Ba2AuAs (space group Fm-3m, cubic)
functional: r2SCAN meta-GGA
lowest optical phonon at the zone centre (negative if imaginary): 56.50 cm⁻¹
mean lattice thermal conductivity at 300 K: 1.004 W/(m K)
mean lattice thermal conductivity at 300 K with a single isotope of each element: 1.005 W/(m K)

HfZr3Ni2Ga6 (space group R3m, rhombohedral)
functional: r2SCAN meta-GGA
volume: 16.0 Å³ per atom

InAl3P4 (space group Amm2, orthorhombic), at 1.5 GPa
functional: r2SCAN meta-GGA
remark: without LO-TO splitting
top optical phonon: 446 cm⁻¹

Ba2Sc2O5 (space group P4/mmm, tetragonal)
functional: SCAN+rVV10
energy of formation: -3.52 eV per atom